Relaxed structures from a DFT study of these cases:
- P on Si's site with added H near the interface of Al2O3 on Si(001)
- P on Si's site near the interface of Al2O3 on Si(001)

They can include metastable forms and reference structures, such as a clean host or a free molecule. Learned potentials proposed many of the starting structures, and made any amorphous part.

A periodic cell (Al54H4O93PSi103, charge +1), relaxed in HSE06:
255
Lattice="10.8885 0 0 0 10.8885 0 0.0498 0.3116 31.9149" pbc="T T T"
O 1.475 4.263 0.016
O 4.06 7.1 0.11
Si 0.247 5.29 0.512
Si 5.13 5.932 0.532
Si 6.024 10.42 0.506
Si 8.38 2.571 0.564
Si 7.765 8.771 0.637
Si 10.704 0.432 0.686
Si 2.583 3.202 0.661
Si 3.054 8.252 0.699
Si 6.891 1.324 1.847
Si 1.405 6.953 1.788
Si 6.839 6.977 1.822
Si 1.464 1.555 1.923
Si 9.596 4.156 1.868
Si 9.517 9.692 1.888
Si 4.132 4.339 1.959
Si 4.331 9.67 1.987
Si 5.551 2.845 3.126
Si 8.245 5.597 3.136
Si 2.879 0.169 3.201
Si 0.074 8.316 3.152
Si 8.246 0.137 3.343
Si 0.055 2.855 3.297
Si 2.744 5.66 3.284
Si 5.581 8.269 3.348
Si 6.903 4.221 4.507
Si 9.605 6.958 4.53
Si 1.468 9.678 4.511
Si 4.201 1.543 4.563
Si 1.432 4.244 4.612
Si 4.154 6.955 4.638
Si 9.623 1.501 4.654
Si 6.925 9.637 4.68
Si 0.138 0.13 5.925
Si 5.545 0.167 5.941
Si 2.83 2.881 5.928
Si 8.255 2.902 5.928
Si 0.078 5.619 5.926
Si 5.55 5.566 5.908
Si 2.807 8.347 5.931
Si 8.302 8.284 5.977
Si 1.488 1.499 7.288
Si 6.921 1.525 7.287
Si 4.2 4.229 7.277
Si 9.623 4.252 7.286
Si 6.911 6.921 7.293
Si 1.467 6.968 7.279
Si 4.18 9.689 7.286
Si 9.678 9.669 7.286
Si 8.312 0.158 8.615
Si 0.111 2.875 8.615
Si 5.568 2.891 8.628
Si 2.851 5.604 8.618
Si 0.136 8.329 8.643
Si 5.552 8.317 8.623
Si 2.848 0.147 8.658
Si 8.285 5.594 8.662
Si 4.234 1.521 9.968
Si 9.653 1.516 10.001
Si 1.481 4.238 9.956
Si 6.929 4.228 10.008
Si 4.214 6.948 9.997
Si 9.661 6.985 9.982
Si 1.494 9.662 10.014
Si 6.952 9.678 9.955
Si 5.633 0.18 11.301
Si 2.856 2.869 11.282
Si 0.133 5.619 11.302
Si 8.287 8.322 11.341
Si 0.145 0.162 11.351
Si 8.292 2.875 11.37
Si 5.623 5.626 11.359
Si 2.847 8.287 11.36
Si 4.254 4.196 12.599
Si 4.282 9.688 12.583
Si 1.539 1.513 12.672
Si 9.631 4.312 12.655
Si 1.469 6.92 12.724
Si 9.669 9.667 12.693
Si 6.937 1.525 12.765
Si 7.005 6.962 12.766
Si 0.124 2.944 13.901
Si 2.958 11.007 13.95
P 8.353 0.147 14.048
Si 2.921 5.511 13.965
Si 5.659 8.443 13.991
Si 5.511 2.91 14.108
Si 0.067 8.266 14.101
Si 8.365 5.598 14.18
Si 4.261 7.006 15.182
Si 1.598 9.611 15.228
Si 9.8 1.504 15.283
Si 1.546 4.145 15.332
Si 4.189 1.459 15.454
Si 6.84 4.319 15.475
Si 7.008 9.776 15.467
Si 9.69 6.948 15.652
Si 0.656 0.466 16.349
O 9.015 2.247 16.502
Si 2.782 8.115 16.537
Si 2.256 2.228 16.561
Si 5.753 6.022 16.624
Si 6.04 0.699 16.682
Si 0.618 5.781 16.714
Si 7.473 2.617 16.952
O 1.673 6.996 17.044
Si 8.081 8.191 16.951
O 6.87 7.099 17.189
O 3.599 8.756 17.742
H 0.211 0.205 17.756
H 5.043 5.474 17.798
O 2.199 2.319 18.226
O 0.54 5.047 18.18
O 5.898 0.349 18.26
O 8.545 8.816 18.345
O 7.385 2.778 18.588
Al 1.052 3.607 19.281
Al 1.689 0.858 19.364
Al 3.36 8.763 19.448
O 1.743 9.979 19.427
O 8.782 0.551 19.503
Al 7.051 0.96 19.457
O 0.344 2.002 19.699
O 2.468 4.64 19.746
O 7.8 5.536 19.823
Al 1.141 6.038 19.78
O 5.438 4.665 19.943
O 5.236 7.694 19.87
Al 8.606 9.595 19.941
O 2.176 7.535 20.019
Al 6.19 6.26 20.141
O 10.648 7.161 20.112
Al 7.186 3.766 20.202
Al 0.793 8.727 20.432
O 5.942 1.908 20.497
O 0.112 4.651 20.507
O 4.313 9.886 20.462
O 6.967 10.251 20.505
O 2.888 1.275 20.595
Al 9.761 1.552 20.577
Al 4.568 0.705 20.747
Al 3.896 4.439 20.723
Al 9.087 6.475 20.679
O 10.172 9.64 20.771
Al 5.807 8.993 20.925
O 8.69 2.904 20.975
O 8.131 8.02 21.046
O 4.059 3.101 21.887
O 6.176 6.462 21.906
O 10.489 0.908 22.047
O 6.791 3.941 22.09
O 3.441 5.582 22.07
Al 2.623 2.067 22.163
Al 10.603 4.455 22.217
O 9.073 5.537 22.209
O 1.324 9.218 22.167
O 1.451 3.372 22.324
Al 5.717 2.461 22.425
O 4.996 0.73 22.451
Al 10.558 10.019 22.528
O 6.073 9.138 22.727
Al 8.293 3.084 22.841
Al 4.708 6.51 22.837
Al 8.17 8.359 22.83
O 7.318 1.627 23.004
Al 6.623 10.891 23.043
Al 2.225 4.765 23.062
Al 7.195 5.51 23.14
O 0.753 5.718 23.073
O 9.963 8.295 23.183
O 10.026 3.121 23.319
O 3.928 7.969 23.306
O 8.268 10.118 23.284
O 1.957 1.013 23.368
Al 2.387 8.785 23.46
Al 0.215 1.68 23.63
Al 10.875 7.035 24.012
O 7.649 7.111 23.966
O 5.459 5.565 24.097
O 5.327 2.753 24.2
O 7.962 4.296 24.279
Al 4.928 9.197 24.322
O 10.604 10.833 24.267
O 2.964 4.114 24.492
O 1.425 7.891 24.647
O 3.188 9.875 24.638
O 5.811 10.759 24.711
Al 4.716 4.227 24.847
Al 9.014 10.415 24.878
Al 2.101 0.461 25.112
Al 5.042 1.356 25.199
O 0.939 2.043 25.384
O 10.23 6.119 25.368
Al 8.83 5.034 25.587
Al 7.337 7.637 25.649
O 3.382 1.574 25.71
O 5.641 8.228 25.657
O 8.51 8.979 25.753
Al 2.248 3.145 25.908
O 8.483 0.541 26.238
Al 1.911 8.396 26.301
O 7.679 6.061 26.446
O 1.39 10.193 26.436
O 4.437 4.336 26.596
O 1.805 4.898 26.592
O 5.794 1.952 26.689
O 9.819 4.197 26.819
O 3.395 7.427 26.817
Al 0.223 5.699 26.95
Al 7.299 1.318 27.243
Al 3.333 5.693 27.151
O 0.717 7.478 27.237
Al 5.153 8.085 27.447
Al 8.17 9.708 27.404
O 7.178 8.244 27.703
Al 4.664 2.836 27.771
O 2.678 2.865 27.783
Al 0.349 10.836 27.751
Al 9.624 2.956 28.011
O 9.889 9.69 27.989
O 7.918 2.615 28.206
Al 7.561 6.544 28.176
O 5.588 6.496 28.268
O 7.014 10.837 28.281
O 10.564 1.493 28.351
O 4.641 9.402 28.4
Al 10.572 8.102 28.539
O 9.373 6.856 28.563
O 0.461 5.183 28.706
O 4.355 1.319 28.851
Al 1.853 4.162 28.94
O 3.261 5.249 28.923
O 1.737 10.899 28.931
Al 2.631 1.504 28.986
O 5.556 3.738 29.031
Al 5.403 10.721 29.161
O 7.915 5.185 29.296
Al 4.966 5.371 29.453
Al 7.249 3.603 29.566
Al 9.758 5.376 29.64
O 9.855 3.482 29.698
O 1.587 2.652 29.936
O 0.52 8.546 29.923
Al 10.794 2.036 30.19
Al 1.367 9.906 30.385
O 5.7 10.9 30.865
O 0.365 0.395 31.038
O 5.548 5.565 31.042
O 7.529 3.154 31.19
O 10.271 5.988 31.175
H 8.244 8.716 31.171
H 3.444 2.91 31.485
O 2.613 9.601 31.488
O 9.789 1.971 31.895

A periodic cell (Al54H4O93PSi103, net moment 1 μB), relaxed in HSE06:
255
Lattice="10.8885 0 0 0 10.8885 0 0.0498 0.3116 31.9149" pbc="T T T"
O 1.469 4.259 0.026
O 4.059 7.099 0.114
Si 0.245 5.29 0.523
Si 5.13 5.931 0.541
Si 6.023 10.42 0.516
Si 8.38 2.572 0.572
Si 10.706 0.435 0.696
Si 2.579 3.202 0.678
Si 3.053 8.25 0.71
Si 7.763 8.771 0.652
Si 1.404 6.953 1.802
Si 6.837 6.976 1.836
Si 6.891 1.326 1.858
Si 1.462 1.555 1.94
Si 9.593 4.157 1.88
Si 9.518 9.695 1.9
Si 4.132 4.34 1.972
Si 4.328 9.67 1.998
Si 5.55 2.847 3.143
Si 2.879 0.169 3.219
Si 8.243 5.598 3.154
Si 0.074 8.317 3.169
Si 0.052 2.857 3.313
Si 2.744 5.661 3.3
Si 8.246 0.139 3.357
Si 5.579 8.271 3.362
Si 6.902 4.222 4.528
Si 9.604 6.959 4.549
Si 1.468 9.68 4.532
Si 4.201 1.544 4.583
Si 1.431 4.246 4.63
Si 9.622 1.503 4.673
Si 4.153 6.957 4.657
Si 6.924 9.638 4.696
Si 0.138 0.134 5.946
Si 2.828 2.882 5.949
Si 0.077 5.62 5.948
Si 5.549 5.569 5.93
Si 5.546 0.169 5.961
Si 8.254 2.903 5.95
Si 2.808 8.349 5.953
Si 8.301 8.288 5.996
Si 1.487 1.501 7.314
Si 6.92 1.527 7.311
Si 4.198 4.231 7.298
Si 9.622 4.252 7.31
Si 6.91 6.926 7.317
Si 1.466 6.97 7.302
Si 4.181 9.692 7.309
Si 9.676 9.673 7.308
Si 8.312 0.161 8.639
Si 0.108 2.876 8.641
Si 5.565 2.893 8.648
Si 2.85 5.606 8.637
Si 5.553 8.322 8.646
Si 2.849 0.151 8.68
Si 8.285 5.598 8.683
Si 0.136 8.333 8.662
Si 4.237 1.522 9.992
Si 9.652 1.518 10.03
Si 1.48 4.24 9.977
Si 6.929 4.228 10.025
Si 4.214 6.952 10.016
Si 9.66 6.992 10.001
Si 1.491 9.666 10.035
Si 6.954 9.681 9.982
Si 5.641 0.195 11.318
Si 2.851 2.869 11.291
Si 0.136 5.627 11.311
Si 0.144 0.16 11.369
Si 8.279 2.876 11.384
Si 5.625 5.632 11.368
Si 2.846 8.288 11.37
Si 8.293 8.325 11.353
Si 4.244 4.206 12.599
Si 4.289 9.69 12.583
Si 1.535 1.52 12.688
Si 9.625 4.32 12.654
Si 1.469 6.923 12.735
Si 9.676 9.656 12.713
Si 6.917 1.551 12.795
Si 7.006 6.971 12.775
Si 0.114 2.953 13.896
Si 2.919 5.518 13.945
Si 2.966 11.013 13.94
P 8.345 0.153 14.036
Si 5.661 8.45 13.988
Si 5.497 2.928 14.095
Si 0.07 8.261 14.087
Si 8.367 5.605 14.174
Si 4.265 7.002 15.172
Si 1.602 9.607 15.21
Si 9.789 1.505 15.274
Si 1.548 4.152 15.313
Si 4.195 1.468 15.441
Si 6.846 4.315 15.463
Si 7.013 9.782 15.463
Si 9.697 6.955 15.643
Si 0.664 0.474 16.322
Si 2.257 2.236 16.526
O 9.018 2.227 16.521
Si 2.784 8.114 16.52
Si 5.766 6.023 16.611
Si 6.035 0.701 16.674
Si 0.624 5.787 16.694
Si 7.471 2.611 16.939
Si 8.085 8.198 16.936
O 1.682 6.997 17.057
O 6.881 7.099 17.189
H 0.239 0.219 17.743
O 3.588 8.771 17.732
H 5.056 5.482 17.79
O 2.187 2.333 18.203
O 0.537 5.055 18.171
O 5.875 0.367 18.267
O 8.541 8.818 18.343
O 7.392 2.772 18.586
Al 1.056 3.608 19.247
Al 1.684 0.867 19.32
Al 7.055 0.977 19.433
Al 3.312 8.797 19.424
O 1.731 9.983 19.428
O 8.781 0.55 19.503
O 0.346 2.007 19.692
O 2.469 4.64 19.735
O 7.805 5.524 19.82
Al 1.137 6.039 19.754
O 5.443 4.657 19.94
O 5.26 7.684 19.857
Al 8.598 9.597 19.93
O 2.166 7.54 20.013
Al 6.197 6.253 20.126
O 10.643 7.158 20.108
Al 7.184 3.756 20.191
Al 0.779 8.722 20.427
O 4.304 9.877 20.446
O 5.953 1.921 20.493
O 0.122 4.646 20.502
O 6.959 10.261 20.51
O 2.897 1.272 20.557
Al 9.765 1.554 20.564
Al 4.581 0.699 20.704
Al 3.895 4.436 20.706
Al 9.084 6.473 20.668
O 10.162 9.635 20.773
Al 5.801 8.987 20.902
O 8.696 2.905 20.977
O 8.129 8.016 21.041
O 4.051 3.099 21.878
O 6.178 6.448 21.898
O 10.494 0.908 22.036
Al 2.629 2.041 22.136
O 6.792 3.935 22.089
O 3.437 5.572 22.062
Al 10.593 4.45 22.203
O 9.073 5.54 22.206
O 1.318 9.212 22.163
O 1.444 3.337 22.335
O 4.99 0.725 22.42
Al 5.712 2.455 22.407
Al 10.556 10.02 22.522
O 6.063 9.129 22.713
Al 8.288 3.074 22.835
Al 4.707 6.501 22.822
Al 8.173 8.352 22.819
O 7.312 1.619 22.999
Al 2.224 4.742 23.048
Al 6.617 10.881 23.011
Al 7.195 5.504 23.13
O 0.753 5.7 23.07
O 9.963 8.289 23.183
O 10.019 3.12 23.316
O 3.924 7.958 23.301
O 8.263 10.11 23.275
O 1.967 0.993 23.354
Al 2.384 8.774 23.451
Al 0.23 1.691 23.605
Al 10.875 7.022 24
O 7.648 7.108 23.959
O 5.456 5.565 24.091
O 5.322 2.748 24.187
O 7.958 4.293 24.278
Al 4.928 9.188 24.308
O 10.6 10.837 24.258
O 2.964 4.114 24.49
O 1.423 7.88 24.639
O 3.183 9.859 24.64
O 5.803 10.755 24.689
Al 4.717 4.223 24.836
Al 9.009 10.417 24.866
Al 2.1 0.455 25.1
Al 5.045 1.352 25.188
O 0.947 2.043 25.367
O 10.232 6.114 25.363
Al 8.831 5.03 25.582
Al 7.339 7.635 25.639
O 3.384 1.565 25.701
O 5.644 8.228 25.652
O 8.509 8.98 25.746
Al 2.255 3.138 25.899
O 8.476 0.538 26.232
Al 1.914 8.396 26.289
O 7.683 6.062 26.443
O 1.389 10.192 26.432
O 4.443 4.332 26.588
O 1.809 4.892 26.596
O 5.794 1.949 26.682
O 9.82 4.193 26.816
O 3.397 7.426 26.812
Al 0.225 5.697 26.945
Al 3.341 5.691 27.144
Al 7.299 1.318 27.242
O 0.72 7.477 27.228
Al 5.157 8.086 27.443
Al 8.171 9.709 27.396
O 7.18 8.245 27.7
Al 4.669 2.836 27.767
O 2.686 2.86 27.776
Al 0.354 10.834 27.753
Al 9.626 2.955 28.013
O 9.889 9.69 27.98
O 7.919 2.615 28.204
Al 7.565 6.545 28.173
O 10.565 1.492 28.35
O 5.59 6.495 28.265
O 7.016 10.837 28.28
O 4.647 9.402 28.398
Al 10.574 8.104 28.53
O 9.375 6.858 28.562
O 0.462 5.185 28.701
O 4.361 1.319 28.851
Al 1.855 4.163 28.926
O 3.266 5.248 28.916
O 1.742 10.902 28.932
Al 2.636 1.506 28.987
O 5.56 3.74 29.027
Al 5.408 10.719 29.167
O 7.918 5.186 29.293
Al 4.968 5.373 29.456
Al 7.253 3.604 29.569
Al 9.763 5.378 29.643
O 9.858 3.484 29.696
O 1.588 2.657 29.925
O 0.523 8.555 29.91
Al 10.796 2.04 30.198
Al 1.369 9.91 30.391
O 5.703 10.898 30.87
O 0.372 0.401 31.043
O 5.546 5.568 31.044
O 7.535 3.155 31.19
O 10.279 5.988 31.175
H 8.24 8.718 31.183
H 3.432 2.908 31.495
O 2.614 9.593 31.488
O 9.791 1.974 31.896

A periodic cell (Al54H5O93PSi103), relaxed in r2SCAN:
256
Lattice="10.8885 0 0 0 10.8885 0 0.0498 0.3116 31.9149" pbc="T T T"
O 1.471 4.241 0.013
O 4.055 7.083 0.092
Si 8.379 2.568 0.541
Si 0.254 5.286 0.515
Si 5.124 5.91 0.521
Si 6.021 10.418 0.482
Si 7.753 8.747 0.613
Si 10.71 0.424 0.667
Si 2.58 3.179 0.669
Si 3.061 8.244 0.697
Si 6.886 1.319 1.833
Si 1.405 6.947 1.791
Si 6.828 6.958 1.82
Si 1.452 1.536 1.933
Si 9.587 4.148 1.862
Si 9.515 9.671 1.855
Si 4.123 4.324 1.961
Si 4.333 9.663 1.987
Si 5.534 2.824 3.132
Si 8.228 5.574 3.145
Si 2.863 0.143 3.213
Si 0.057 8.297 3.154
Si 8.237 0.109 3.323
Si 0.032 2.836 3.304
Si 2.731 5.642 3.292
Si 5.568 8.251 3.355
Si 6.879 4.197 4.523
Si 9.585 6.937 4.543
Si 1.444 9.655 4.529
Si 4.18 1.522 4.579
Si 1.411 4.227 4.622
Si 9.596 1.47 4.658
Si 4.135 6.936 4.652
Si 6.917 9.619 4.684
Si 0.104 0.102 5.947
Si 8.217 2.857 5.944
Si 5.518 5.539 5.933
Si 0.048 5.589 5.949
Si 5.53 0.143 5.954
Si 2.798 2.858 5.95
Si 2.78 8.318 5.955
Si 8.276 8.258 5.998
Si 1.45 1.474 7.316
Si 6.877 1.501 7.337
Si 4.162 4.205 7.313
Si 9.588 4.2 7.296
Si 1.431 6.941 7.311
Si 6.88 6.891 7.32
Si 9.639 9.644 7.323
Si 4.166 9.664 7.297
Si 2.832 0.121 8.665
Si 8.266 0.124 8.669
Si 0.056 2.833 8.66
Si 5.507 2.862 8.692
Si 8.236 5.522 8.673
Si 2.806 5.572 8.664
Si 0.093 8.295 8.682
Si 5.52 8.291 8.658
Si 4.164 1.487 10.042
Si 1.428 4.197 10.002
Si 4.178 6.924 10.037
Si 9.604 6.904 9.981
Si 1.485 9.645 10.018
Si 6.908 9.641 10.021
Si 9.604 1.474 10.071
Si 6.878 4.193 10.073
Si 0.074 5.576 11.347
Si 8.252 8.227 11.344
Si 5.569 0.143 11.378
Si 2.761 2.83 11.373
Si 5.565 5.61 11.427
Si 2.803 8.266 11.396
Si 0.14 10.996 11.371
Si 8.211 2.815 11.457
Si 9.737 9.491 12.608
Si 4.141 4.212 12.659
Si 9.548 4.287 12.703
Si 4.192 9.678 12.667
Si 1.412 1.497 12.795
Si 1.427 6.89 12.752
Si 6.935 6.969 12.847
Si 6.757 1.552 12.879
H 8.886 10.333 13.504
Si 10.817 2.91 14.045
Si 2.829 5.51 14.005
Si 0.059 8.213 14.115
Si 5.558 8.445 14.096
Si 2.872 10.993 14.059
Si 5.379 2.933 14.168
Si 8.274 5.562 14.233
P 7.662 0.627 14.725
Si 4.162 6.986 15.253
Si 1.438 9.661 15.333
Si 1.419 4.174 15.357
Si 6.81 4.196 15.549
Si 4.089 1.497 15.564
Si 9.445 1.713 15.601
Si 9.613 6.958 15.655
Si 6.698 9.75 15.786
Si 0.401 0.555 16.394
Si 2.107 2.256 16.564
Si 5.716 5.95 16.642
Si 2.67 8.142 16.607
Si 0.512 5.807 16.747
Si 8.018 8.163 17.009
Si 7.91 2.75 17.108
O 1.585 7.004 17.142
Si 5.544 0.475 17.159
O 6.869 6.99 17.238
O 6.923 1.411 17.624
H 0.1 0.247 17.821
H 4.954 5.433 17.795
O 3.576 8.728 17.795
O 2.154 2.338 18.227
O 0.415 5.05 18.199
O 8.548 8.79 18.393
O 8.242 3.396 18.526
O 5.116 0.421 18.792
Al 1.028 3.633 19.246
Al 1.584 0.859 19.3
O 1.488 10.035 19.281
Al 6.983 0.903 19.465
Al 3.718 8.278 19.454
O 8.75 0.632 19.648
O 2.476 4.663 19.6
O 5.424 7.635 19.588
O 0.307 2.059 19.681
O 5.398 4.709 19.849
Al 1.142 6.055 19.755
O 7.896 5.641 19.882
Al 8.633 9.656 19.945
Al 6.232 6.173 20.043
O 2.235 7.478 19.999
O 10.678 7.22 20.102
Al 7.599 3.803 20.189
O 6.881 10.16 20.315
O 6.559 2.316 20.368
Al 0.845 8.791 20.36
Al 4.386 0.211 20.459
O 2.842 1.059 20.544
Al 3.88 4.431 20.587
O 0.245 4.69 20.571
Al 9.808 1.622 20.653
Al 9.11 6.644 20.719
O 4.258 9.396 20.724
O 10.165 9.646 20.812
Al 6.006 8.713 20.988
O 8.075 8.126 21.098
O 9.056 3.154 21.198
O 4.105 3.044 21.65
O 6.084 6.654 21.788
O 5.21 0.735 21.949
O 3.39 5.512 22.008
O 10.605 0.949 22.059
Al 2.768 1.936 22.077
Al 5.825 2.512 22.095
O 6.909 4.079 22.078
O 1.373 9.227 22.118
Al 10.427 4.434 22.154
O 9.073 5.703 22.25
O 1.485 3.147 22.382
Al 10.636 10.05 22.523
Al 4.636 6.479 22.759
O 6.207 9.152 22.754
O 7.35 1.684 22.938
Al 8.197 8.462 22.899
Al 6.656 10.944 22.932
Al 8.309 3.133 23.001
Al 2.158 4.665 22.987
O 0.705 5.623 23.058
Al 7.214 5.593 23.115
O 9.988 8.322 23.19
O 3.971 7.973 23.28
O 8.342 10.234 23.262
O 2.154 0.923 23.358
Al 2.42 8.783 23.417
Al 0.398 1.812 23.546
O 10.052 3.181 23.481
O 5.278 2.742 23.981
O 5.474 5.584 23.992
Al 10.891 7.005 23.954
O 7.645 7.166 23.969
O 7.932 4.364 24.33
Al 4.974 9.188 24.29
O 10.739 10.838 24.256
O 2.982 4.131 24.428
O 5.732 10.836 24.526
O 1.456 7.854 24.581
Al 4.741 4.219 24.716
O 3.199 9.78 24.723
Al 9.125 10.499 24.848
Al 2.145 0.458 25.105
Al 5.07 1.434 25.105
O 1.028 2.067 25.327
O 10.243 6.169 25.365
Al 8.864 5.073 25.605
O 3.443 1.589 25.722
Al 7.393 7.691 25.66
O 5.703 8.298 25.659
O 8.546 9.062 25.712
Al 2.305 3.178 25.866
O 8.563 0.628 26.196
Al 1.992 8.445 26.206
O 1.429 10.225 26.438
O 4.482 4.355 26.493
O 1.843 4.931 26.54
O 7.715 6.109 26.456
O 5.876 2.034 26.571
O 9.868 4.235 26.822
O 3.462 7.447 26.767
Al 0.277 5.751 26.918
Al 3.378 5.713 27.071
Al 7.355 1.385 27.183
O 0.793 7.527 27.188
Al 5.177 8.118 27.426
Al 8.225 9.762 27.377
O 2.724 2.912 27.749
Al 4.719 2.874 27.681
O 7.248 8.298 27.694
Al 0.404 10.868 27.744
Al 9.673 2.985 28
O 9.934 9.729 27.973
O 7.962 2.658 28.186
Al 7.612 6.598 28.183
O 7.047 10.899 28.217
O 10.613 1.524 28.341
O 5.651 6.552 28.27
O 4.673 9.435 28.385
O 9.435 6.892 28.54
Al 10.641 8.137 28.492
O 0.518 5.232 28.686
O 4.425 1.361 28.775
Al 2.697 1.547 28.948
Al 1.904 4.2 28.906
O 3.311 5.29 28.857
O 1.801 10.941 28.924
O 5.598 3.782 28.956
Al 5.449 10.762 29.118
O 7.959 5.229 29.302
Al 5 5.405 29.416
Al 7.278 3.644 29.537
Al 9.812 5.412 29.622
O 9.911 3.519 29.689
O 1.643 2.688 29.907
O 0.577 8.574 29.891
Al 10.847 2.07 30.181
Al 1.419 9.936 30.366
O 5.713 10.922 30.834
O 0.405 0.418 31.02
O 5.547 5.543 31.027
H 8.213 8.681 31.14
O 7.54 3.154 31.155
O 10.3 6.016 31.169
H 3.45 2.874 31.504
O 2.646 9.612 31.487
O 9.794 1.97 31.873
